Calculated properties

| crystal | case | method | remark | result |
|---|---|---|---|---|
| Lu,Nb-codoped polar orthorhombic HfO2 (Pca2₁) with 12.5% Lu and 12.5% Nb on the cation sites | zero external stress, random alloy modelled by one Hf24Lu4Nb4O64 SQS | r²SCAN+rVV10 | - | effective coordination number of Lu 6.7; average bond length of Lu 2.222 Å; effective coordination number of Hf 6.7; average bond length of Hf 2.131 Å; effective coordination number of Nb 6.4; average bond length of Nb 2.039 Å |
| tetragonal (P42/nmc) ZrO2 with Lu on 12.5% of the cation sites and compensating vacancies on 3.12% of the O sites | stress-free, one quasi-random Zr28Lu4O62 cell | r²SCAN+rVV10 | - | effective coordination number of Lu 7.7; average bond length of Lu 2.291 Å; effective coordination number of Zr 6.8; average bond length of Zr 2.158 Å; effective coordination number of O 3.5; average bond length of O 2.172 Å |
| LaLuO3 perovskite | unstressed Pnma phase | r²SCAN+rVV10 | not checked against measurements | effective coordination number of Lu 6; largest lutetium shift from the ideal position 0.00 Å; largest oxygen shift from the ideal position 0.73 Å |
| Lu,Ta-codoped polar orthorhombic ZrO2 (Pca2₁) with 12.5% Lu and 12.5% Ta on the cation sites | zero external stress, random alloy modelled by one Zr24Lu4Ta4O64 SQS | r²SCAN+rVV10 | - | effective coordination number of Lu 6.7; average bond length of Lu 2.227 Å; effective coordination number of Zr 6.7; average bond length of Zr 2.145 Å; effective coordination number of Ta 6.5; average bond length of Ta 2.040 Å |
| monoclinic (P21/c) Hf0.5Zr0.5O2 with Lu on 6.25% of the cation sites and compensating vacancies on 1.56% of the O sites | clamped to the polar phase's (111) plane at +2% biaxial strain, in its own lowest orientation, one quasi-random Hf15Zr15Lu2O63 cell | r²SCAN+rVV10 | - | effective coordination number of Lu 6.2; average bond length of Lu 2.200 Å; effective coordination number of Hf 6.7; average bond length of Hf 2.124 Å; effective coordination number of Zr 6.6; average bond length of Zr 2.136 Å |
| monoclinic (P21/c) HfO2 with Lu on 3.12% of the cation sites and Nb on 3.12% of the cation sites | stress-free, one quasi-random Hf30LuNbO64 cell | r²SCAN+rVV10 | - | effective coordination number of Lu 6.8; average bond length of Lu 2.216 Å; effective coordination number of Hf 6.7; average bond length of Hf 2.126 Å; effective coordination number of Nb 6.5; average bond length of Nb 2.042 Å |